First-principles data

We ran r2SCAN on an ordered Hf0.5Ti0.5Ru2Ge(01-15) slab [R-3m, rhombohedral] and found that its surface energy σ is 2.5 J m-2. We ran r2SCAN on MgCu2-type CeOs2 and found that its magnetization M is 0.0 Bohr magnetons per atom. We ran r2SCAN on Sc2Zr2GeSi2Se [Cmcm, orthorhombic] and found that its atomic volume is 19 Å^3/atom. When AcW2Si2C [P4/mmm, tetragonal] is calculated with r2SCAN, the shear modulus μ is 122 GPa and the modulus of elasticity in tension is 295 GPa. When BaZnAl4Si2 [P4/mmm, tetragonal] is calculated with PBEsol, the surface energy for the energetically favored orientation and termination is 0.56 J m-2 and the electron work function for the energetically most favorable surface orientation and termination is 1.78 eV. When LuHf2ZrN5 [Cm, monoclinic] is calculated with DD-r2SCANH with spin-orbit coupling, the calculated Eg is 3.0 eV. When ZrNTe [P4/nmm] is calculated with r2SCAN, the ΔHf is -1.2 eV/atom. We ran r2SCAN+rVV10 on NaTlSr3O4 [R-3m, rhombohedral] and found that its bulk modulus is 61 GPa. We ran r2SCAN on Hf2Zr2TiC3N2 [Cm, monoclinic] and found that its shear modulus μ is 193 GPa and its modulus of elasticity in tension is 460 GPa. When Ca3GeSe2S2 [Cm, monoclinic] is calculated with r2SCAN+rVV10, the atomic volume is 24 Å^3/atom. When Bi6ThTcO8(NO3)8 [Cm, monoclinic] is calculated with r2SCAN+rVV10 (remark: the magnetic order is undecided), the magnetization M is 0.1 Bohr magnetons per atom. When Ti3AlSnB3 [P-6m2, hexagonal] is calculated with PBEsol, the atomic volume is 13 Å^3/atom. When Tl2GeO3 [R-3m, rhombohedral] (no spin) is calculated with HSE06, the ΔHf is -1.2 eV/atom. When Mg3Al2O3N2 [R3m] is calculated with HSE06+D3, the calculated direct band gap is 5.64 eV and the D_calc is 3.49 g/cm^3. When Ti2VO5 [Cmcm, orthorhombic] is calculated with HSE06 (remark: the magnetic order is undecided), the magnetization M is 0.0 Bohr magnetons per atom. When a CaNd2Ga2O7(51-1) slab [Cc, monoclinic] is calculated with r2SCAN, the surface energy σ is 1.3 J m-2. When Ba23HgSb8(BO3)8 [P3m1] is calculated with HSEsol, the ΔHf is -2.4 eV/atom. When Y5Hf3N8 [R-3m, rhombohedral] is calculated with r2SCAN, the ΔHf is -2.0 eV/atom. We ran r2SCAN on a Pt27Cu5(110) slab [I4/mmm, tetragonal] and found that its surface energy σ is 2.0 J m-2. We ran r2SCAN on CoZr2GeTe2 [P-4m2, tetragonal] and found that its ΔHf is -0.6 eV/atom. When BaCu2O4 [I41/a, tetragonal] is calculated with HSE06, the calculated direct band gap is 2.26 eV. When Na4Pt6Ga7 [Im-3m] is calculated with r2SCAN, the ΔHf is -0.4 eV/atom. When the (102) surface of CaSnF6 [P42/mcm] is calculated with band alignment (HSE06, as a correction to r2SCAN+rVV10) (remark: about 0.3 eV more on a face of like energy), the HSE06 valence band offset Ev(Si) − Ev(material) for the most stable surface is 5.90 eV. When Ca3CuGa2P3S [R3m] is calculated with r2SCANh, the calculated direct band gap is 1.37 eV, the D_calc is 3.61 g/cm^3 and the signed distance to the hull of all other phases (positive above) is 14 meV atom⁻¹.